First-principles data

* MoSiC2 [P3m1, no. 156], Al substituting for Si (AlSi) (site 2 of 2), 1 in every 8 substituted: PET-OMAD-S (machine-learned potential) substitution energy E_sub 0.7 eV
* GaTeCl, Si substituting for Ga (SiGa) in a sheet, 1 in every 12 substituted: r2SCAN meta-GGA substitution energy E_sub 1.9 eV
* MgCdZnO3 [Imm2], Sb substituting for Cd, 1 in 5: PBE+D3(BJ) (remark: doubtful: it includes the strain energy of another functional's geometry) substitution energy E_sub 1.5 eV
* Cd3S2Se [P3m1, no. 156], As substituting for Se (AsSe) (site 1 of 2), 1 in every 6 substituted: optB88-vdW (remark: doubtful: it includes the strain energy of another functional's geometry) substitution energy E_sub 1.9 eV
* Zn2BiNbN4 [Pm, no. 6], Pb substituting for Bi (PbBi), at a (010) biaxial strain of -0.75% (ordered structure's axes), site fraction 1/4: PET-OMat-S+D3(BJ) (machine-learned potential) substitution energy E_sub 0.3 eV
* MoCo2 [I41/amd, no. 141], W substituting for Mo (WMo), doped at 1 in 8, biaxially strained by -1.2% in the (001) plane: DFT (PBEsol) substitution energy E_sub -0.1 eV
* chalcopyrite CGSe [I-42d, no. 122], Mg substituting for Cu (MgCu), doped at 1 in 8, biaxially strained by -1.6% in the (001) plane: WC (remark: doubtful: it includes the strain energy of another functional's geometry) substitution energy E_sub -0.8 eV
* rock salt germanium carbide, B substituting for C (BC), 1 in every 16 substituted: DFT (PBEsol) substitution energy E_sub -0.3 eV
* HfOs2 Laves phase, Zr substituting for Hf (ZrHf), 1 in every 12 substituted: MACE-MPA-0 (machine-learned potential) substitution energy E_sub 0.1 eV
* In2Al3P4As [Cm], Cd substituting for In, 1 in 6: MACE-MPA-0 (machine-learned potential) substitution energy E_sub 0.4 eV
* cobalt gallate [I41/amd, no. 141], Al substituting for Co (AlCo), 1 in every 4 substituted: r2SCAN meta-GGA (remark: doubtful: it includes the strain energy of another functional's geometry) substitution energy E_sub -2.6 eV
* defect chalcopyrite cadmium indium telluride, Sb substituting for Cd (SbCd), 1 in every 5 substituted: r2SCAN meta-GGA (remark: doubtful) substitution energy E_sub 2.7 eV
* A15 Mo3Ga, Li substituting for Ga (LiGa), 1 in every 8 substituted: PET-MAD-S 1.6 (machine-learned potential) substitution energy E_sub 1.7 eV
* BaAl4 [I4/mmm, no. 139], K substituting for Ba (KBa), 1 in every 5 substituted: DFT (PBEsol) substitution energy E_sub 1.6 eV
* cuprite dicopper oxide, H substituting for O (HO), 1 in every 8 substituted: DFT (PBE) (remark: doubtful) substitution energy E_sub 2.8 eV
* HfZrCN [R3m, no. 160], P substituting for N (PN) (next to 6 Hf), 1 in every 8 substituted: PET-OMat-S (machine-learned potential) substitution energy E_sub 2.9 eV
* ordered InP0.75As0.25 [R3m, no. 160], Sn substituting for In (SnIn) (site 3 of 4), 1 in every 16 substituted: DFT (PBEsol) substitution energy E_sub 0.9 eV
* LiAsSe2 [C2/m, no. 12], P substituting for As (PAs), 1 in every 8 substituted: r2SCAN meta-GGA substitution energy E_sub 0.2 eV
* ordered Si0.5Ge2.5N4 [Pm, no. 6], Sb substituting for Ge (SbGe) (site 3 of 5), 1 in every 10 substituted: DFT (PBE) (remark: doubtful: it includes the strain energy of another functional's geometry) substitution energy E_sub 4.0 eV
* InGa3Se3S [P3m1, no. 156], Zn substituting for Ga (ZnGa) (next to 1 In and 3 Se), 1 in every 12 substituted: MACE-MPA-0+D3(BJ) (machine-learned potential) substitution energy E_sub 0.5 eV
* PdNiZn2 [Pmmm, no. 47], Au substituting for Pd (AuPd), 1 in every 8 substituted: r2SCAN meta-GGA (remark: doubtful: it includes the strain energy of another functional's geometry) substitution energy E_sub 0.8 eV
* GeSi2N4 [I-42d, no. 122], B substituting for Ge (BGe), 1 in every 4 substituted: DFT (PBE) substitution energy E_sub 0.3 eV
* In2Ga2Se3Te [P3m1, no. 156], I substituting for Se (ISe) (site 3 of 3), 1 in every 12 substituted: PBE+D3(BJ) (remark: doubtful) substitution energy E_sub 0.8 eV
* wurtzite cadmium(II) sulfide [P63mc, no. 186], In substituting for Cd (InCd), 1 in every 18 substituted: PET-OMat-S (machine-learned potential) substitution energy E_sub 0.4 eV